crystal; system; theory; remark; surface energy [J/m²]
(111) surface of non-polar orthorhombic (Pbcn) HfO2; with water at a chemical potential of -1.5 eV from a free molecule's energy at 0 K, lowest termination found; r2SCAN+rVV10; this method missed its lab check; 1.36